transition-state theory on rev-vdW-DF2//r²SCAN+rVV10 predicts that the reaction O-[C6H15Si]* + MoCl5 → O-MoCl4* + [C6H15Si]Cl at a full inhibitor layer of (tert-butyl)(dimethylamino)dimethylsilane (bound by SiMe2(tBu)(NMe2) + H* → SiC6H15* + C2H7N; 2.1 per nm²), less one molecule per cell, on amorphous SiO2 with 4.1×10¹⁴ OH/cm² (lateral cell area 1.45 nm², under 10 Pa of gas) (remark: not checked against measurements; one patch of a glass that a learned potential made; the slab has a lower form; with estimated vibrations) has a log10 of net reaction events per site per second at 250 °C, disregarding competing reactions of -12.1, a log10 of net reaction events per site per second at 400 °C, disregarding competing reactions of -9.6 and a log10 of net reaction events per site per second at 550 °C, disregarding competing reactions of -8.0.
transition-state theory on optB88-vdW//r²SCAN+rVV10 predicts that the reaction [I]* + Ru(EtCp)2 → EtCp* + [I]Ru(EtCp) (Ru(EtCp)2 = bis(ethylcyclopentadienyl)ruthenium) at a full inhibitor layer of iodoethane (bound by EtI → C2H5* + I*; 2.7 per nm²), less one molecule per cell, on clean (111) surface of copper (lateral cell area 1.48 nm², under 10 Pa of gas) (remark: not checked against measurements; an unconfirmed saddle; with estimated vibrations) has a log10 of net reaction events per site per second at 150 °C, disregarding competing reactions of -26.0, a log10 of net reaction events per site per second at 250 °C, disregarding competing reactions of -20.4 and a log10 of net reaction events per site per second at 350 °C, disregarding competing reactions of -16.7.
HSE06 on r²SCAN geometries gives an In atom (bonded to 6 O; 2.42 Å from the defect) at interstitial H (charge -1; as a hydroxyl; nearest metals Zn at 2.3 Å, In at 2.4 Å, Zn at 2.4 Å, Zn at 2.5 Å and Zn at 2.8 Å) in InGaZnO4 in the amorphous phase (remark: such values missed their lab check, which had only other elements; a learned potential made the glass; it may ionize in a larger cell; metals trap two of the electrons, and in HSE06 such forms are almost never as stable as charge +1; includes a lasting rearrangement of the glass) a QCC C_Q for In-115 of -148 MHz.
LDA gives a (111) SrTiO3/LaScO3 perovskite SL (2 and 2 cation planes in turn, stress-free, space group P1, pseudocubic axes a ≤ b ≤ c, single domain at 0 K and fixed strain) (remark: the same calculation in r2SCAN+rVV10 missed its lab check; the cell is polar, so this may be a frozen ferroelectric's response; omits the quantum motion that keeps real SrTiO3 non-polar) a min. principal dielectric constant (static) of 42.9, a second-largest eigenvalue of the total (electronic + ionic) dielectric tensor of 47.0 and a largest principal static dielectric constant of 49.3.
one-shot HSE06 on r²SCAN+rVV10 orbitals and geometries gives a free-standing (011) film of 8 cation layers cut from polar orthorhombic (Pca21) Hf0.5Zr0.5O2 (polar axis c, Hf and Zr in alternate planes, bare, faces named by its polarization as cut) (remark: not checked against measurements; the film left that phase as it relaxed, and what it became depends on the search; the k-mesh can miss a band edge) an ionization energy at the positive polar face of 6.93 eV, an ionisation potential at the negatively polarised face of 6.93 eV, an electron affinity of the positive polar surface of 1.57 eV, an electron affinity χ of the negatively poled surface of 1.57 eV and a calculated bandgap (counting any surface states) of 5.36 eV.
PW6B95-D3(BJ)//ωB97X-D3(BJ) predicts that the reactant complex of the gas-phase ligand exchange MoH2Cp2 + Zn(C2H5)2 → MoH(C2H5)Cp2 + ZnH(C2H5) (singlet state) (remark: not checked against measurements) has a relative enthalpy at 298 K (vs. separated reactants) of -45.2 kJ/mol.
CCSD(T) with measured sublimation enthalpies gives the reaction Ru(CH2CHCHCH2)(PhEt)(g) + 14/5 N2H4(g) → Ru(s) + 4/5 PhEt(g) + 28/5 HCN(g) + 34/5 H2(g) (PhEt: ethylbenzene) a ΔrH(298 K) of 3.02 eV.
one-shot HSE06 on r²SCAN+rVV10 orbitals and geometries predicts that a free-standing (100) film of 12 cation layers cut from rock salt (Fm-3m) ZnO (bare) (remark: not checked against measurements; the k-mesh can miss a band edge) has an average bulk-based EA of the two surfaces of 3.54 eV.